1. langasite-type Sr3Al3Si2TaO14: DFT (PBE) (remark: doubtful) directional harmonic mean hole mass ⟨1/mh*⟩⁻¹ 2.815 m_0